Computed values

PBEsol, harmonic run on rocksalt HfC finished: lowest non-acoustic phonon frequency at Γ using the PBEsol functional (negative values denote imaginary modes) = 452 cm⁻¹, PBEsol wavenumber of the highest mode at q = 0 with no LO-TO correction = 452 cm⁻¹, minimum phonon wavenumber over wave vectors that double the unit cell (DFT-PBEsol, negative when imaginary) = 138 cm⁻¹, PBEsol minimum phonon frequency ω_min (negative if imaginary, otherwise set to 0) = 0 cm⁻¹, upper edge of the PBEsol phonon spectrum = 696 cm⁻¹, mean vibrational frequency calculated with the PBEsol functional = 366 cm⁻¹
PBEsol, harmonic run on MnCoB3 (space group Cmcm) finished: lowest non-acoustic phonon frequency at Γ using the PBEsol functional (negative values denote imaginary modes) = 151 cm⁻¹, PBEsol wavenumber of the highest mode at q = 0 with no LO-TO correction = 916 cm⁻¹, minimum phonon wavenumber over wave vectors that double the unit cell (DFT-PBEsol, negative when imaginary) = 88 cm⁻¹, PBEsol minimum phonon frequency ω_min (negative if imaginary, otherwise set to 0) = 0 cm⁻¹, upper edge of the PBEsol phonon spectrum = 943 cm⁻¹, mean vibrational frequency calculated with the PBEsol functional = 459 cm⁻¹
PBEsol, harmonic run on BaPd4Sn2 (space group I4/mcm, tetragonal) finished: lowest non-acoustic phonon frequency at Γ using the PBEsol functional (negative values denote imaginary modes) = 37 cm⁻¹, PBEsol wavenumber of the highest mode at q = 0 with no LO-TO correction = 194 cm⁻¹, minimum phonon wavenumber over wave vectors that double the unit cell (DFT-PBEsol, negative when imaginary) = -32 cm⁻¹, PBEsol minimum phonon frequency ω_min (negative if imaginary, otherwise set to 0) = -32 cm⁻¹, upper edge of the PBEsol phonon spectrum = 205 cm⁻¹
PBEsol, harmonic run on cubic SrVO3 (space group Pm-3m) finished: lowest non-acoustic phonon frequency at Γ using the PBEsol functional (negative values denote imaginary modes) = 161 cm⁻¹, PBEsol wavenumber of the highest mode at q = 0 with no LO-TO correction = 572 cm⁻¹, minimum phonon wavenumber over wave vectors that double the unit cell (DFT-PBEsol, negative when imaginary) = 114 cm⁻¹, PBEsol minimum phonon frequency ω_min (negative if imaginary, otherwise set to 0) = 0 cm⁻¹, upper edge of the PBEsol phonon spectrum = 760 cm⁻¹, mean vibrational frequency calculated with the PBEsol functional = 339 cm⁻¹
PBEsol, harmonic run on AgSbSe (space group Pmn21, orthorhombic) finished: lowest non-acoustic phonon frequency at Γ using the PBEsol functional (negative values denote imaginary modes) = 33 cm⁻¹, PBEsol wavenumber of the highest mode at q = 0 with no LO-TO correction = 198 cm⁻¹, minimum phonon wavenumber over wave vectors that double the unit cell (DFT-PBEsol, negative when imaginary) = 11 cm⁻¹, PBEsol minimum phonon frequency ω_min (negative if imaginary, otherwise set to 0) = 0 cm⁻¹, upper edge of the PBEsol phonon spectrum = 201 cm⁻¹, mean vibrational frequency calculated with the PBEsol functional = 109 cm⁻¹
PBEsol, harmonic run on orthorhombic CaTiO3 (space group Pnma) finished: lowest non-acoustic phonon frequency at Γ using the PBEsol functional (negative values denote imaginary modes) = 31 cm⁻¹, PBEsol wavenumber of the highest mode at q = 0 with no LO-TO correction = 798 cm⁻¹, minimum phonon wavenumber over wave vectors that double the unit cell (DFT-PBEsol, negative when imaginary) = 62 cm⁻¹, PBEsol minimum phonon frequency ω_min (negative if imaginary, otherwise set to 0) = 0 cm⁻¹, upper edge of the PBEsol phonon spectrum = 798 cm⁻¹, mean vibrational frequency calculated with the PBEsol functional = 338 cm⁻¹
PBEsol, harmonic run on Pt3Bi2Se2 (space group I213, cubic) finished: lowest non-acoustic phonon frequency at Γ using the PBEsol functional (negative values denote imaginary modes) = 9 cm⁻¹, PBEsol wavenumber of the highest mode at q = 0 with no LO-TO correction = 222 cm⁻¹, minimum phonon wavenumber over wave vectors that double the unit cell (DFT-PBEsol, negative when imaginary) = -23 cm⁻¹, PBEsol minimum phonon frequency ω_min (negative if imaginary, otherwise set to 0) = -23 cm⁻¹, upper edge of the PBEsol phonon spectrum = 223 cm⁻¹
PBEsol, harmonic run on SrAlGe (space group P-6m2) finished: lowest non-acoustic phonon frequency at Γ using the PBEsol functional (negative values denote imaginary modes) = 57 cm⁻¹, PBEsol wavenumber of the highest mode at q = 0 with no LO-TO correction = 356 cm⁻¹, minimum phonon wavenumber over wave vectors that double the unit cell (DFT-PBEsol, negative when imaginary) = -19 cm⁻¹, PBEsol minimum phonon frequency ω_min (negative if imaginary, otherwise set to 0) = -27 cm⁻¹, upper edge of the PBEsol phonon spectrum = 356 cm⁻¹
PBEsol, harmonic run on NaNi3O6 (space group C2/m, monoclinic) finished: lowest non-acoustic phonon frequency at Γ using the PBEsol functional (negative values denote imaginary modes) = 108 cm⁻¹, PBEsol wavenumber of the highest mode at q = 0 with no LO-TO correction = 633 cm⁻¹, minimum phonon wavenumber over wave vectors that double the unit cell (DFT-PBEsol, negative when imaginary) = 31 cm⁻¹, PBEsol minimum phonon frequency ω_min (negative if imaginary, otherwise set to 0) = 0 cm⁻¹, upper edge of the PBEsol phonon spectrum = 645 cm⁻¹, mean vibrational frequency calculated with the PBEsol functional = 391 cm⁻¹
PBEsol, harmonic run on BaPd2As2 (space group P4/mmm), element: Ba finished: lowest non-acoustic phonon frequency at Γ using the PBEsol functional (negative values denote imaginary modes) = 83 cm⁻¹, PBEsol wavenumber of the highest mode at q = 0 with no LO-TO correction = 217 cm⁻¹, minimum phonon wavenumber over wave vectors that double the unit cell (DFT-PBEsol, negative when imaginary) = 42 cm⁻¹, PBEsol minimum phonon frequency ω_min (negative if imaginary, otherwise set to 0) = 0 cm⁻¹, upper edge of the PBEsol phonon spectrum = 229 cm⁻¹, mean vibrational frequency calculated with the PBEsol functional = 120 cm⁻¹
PBEsol, harmonic run on Ba2SiTe4 (space group P21/m, monoclinic) finished: lowest non-acoustic phonon frequency at Γ using the PBEsol functional (negative values denote imaginary modes) = -10 cm⁻¹, PBEsol wavenumber of the highest mode at q = 0 with no LO-TO correction = 356 cm⁻¹, minimum phonon wavenumber over wave vectors that double the unit cell (DFT-PBEsol, negative when imaginary) = 3 cm⁻¹, PBEsol minimum phonon frequency ω_min (negative if imaginary, otherwise set to 0) = -10 cm⁻¹, upper edge of the PBEsol phonon spectrum = 367 cm⁻¹
PBEsol, harmonic run on Pt3AuB (space group P-62m, hexagonal), element: Pt finished: lowest non-acoustic phonon frequency at Γ using the PBEsol functional (negative values denote imaginary modes) = 20 cm⁻¹, PBEsol wavenumber of the highest mode at q = 0 with no LO-TO correction = 527 cm⁻¹, minimum phonon wavenumber over wave vectors that double the unit cell (DFT-PBEsol, negative when imaginary) = 14 cm⁻¹, PBEsol minimum phonon frequency ω_min (negative if imaginary, otherwise set to 0) = 0 cm⁻¹, upper edge of the PBEsol phonon spectrum = 645 cm⁻¹, mean vibrational frequency calculated with the PBEsol functional = 185 cm⁻¹
PBEsol, harmonic run on Hf5Cu3 (space group P4/mmm) finished: lowest non-acoustic phonon frequency at Γ using the PBEsol functional (negative values denote imaginary modes) = 47 cm⁻¹, PBEsol wavenumber of the highest mode at q = 0 with no LO-TO correction = 164 cm⁻¹, minimum phonon wavenumber over wave vectors that double the unit cell (DFT-PBEsol, negative when imaginary) = -25 cm⁻¹, PBEsol minimum phonon frequency ω_min (negative if imaginary, otherwise set to 0) = -25 cm⁻¹, upper edge of the PBEsol phonon spectrum = 172 cm⁻¹
PBEsol, harmonic run on La4Cu (space group I4/m, tetragonal) finished: lowest non-acoustic phonon frequency at Γ using the PBEsol functional (negative values denote imaginary modes) = 56 cm⁻¹, PBEsol wavenumber of the highest mode at q = 0 with no LO-TO correction = 102 cm⁻¹, minimum phonon wavenumber over wave vectors that double the unit cell (DFT-PBEsol, negative when imaginary) = 23 cm⁻¹, PBEsol minimum phonon frequency ω_min (negative if imaginary, otherwise set to 0) = 0 cm⁻¹, upper edge of the PBEsol phonon spectrum = 118 cm⁻¹, mean vibrational frequency calculated with the PBEsol functional = 68 cm⁻¹
PBEsol, harmonic run on Zr5Ga2C3 (space group R-3m, rhombohedral), element: Ga finished: lowest non-acoustic phonon frequency at Γ using the PBEsol functional (negative values denote imaginary modes) = 61 cm⁻¹, PBEsol wavenumber of the highest mode at q = 0 with no LO-TO correction = 600 cm⁻¹, minimum phonon wavenumber over wave vectors that double the unit cell (DFT-PBEsol, negative when imaginary) = 35 cm⁻¹, PBEsol minimum phonon frequency ω_min (negative if imaginary, otherwise set to 0) = 0 cm⁻¹, upper edge of the PBEsol phonon spectrum = 631 cm⁻¹, mean vibrational frequency calculated with the PBEsol functional = 290 cm⁻¹
PBEsol, harmonic run on AuCd3 (space group P63cm, hexagonal), element: Au finished: lowest non-acoustic phonon frequency at Γ using the PBEsol functional (negative values denote imaginary modes) = -13 cm⁻¹, PBEsol wavenumber of the highest mode at q = 0 with no LO-TO correction = 162 cm⁻¹, minimum phonon wavenumber over wave vectors that double the unit cell (DFT-PBEsol, negative when imaginary) = -8 cm⁻¹, PBEsol minimum phonon frequency ω_min (negative if imaginary, otherwise set to 0) = -13 cm⁻¹, upper edge of the PBEsol phonon spectrum = 165 cm⁻¹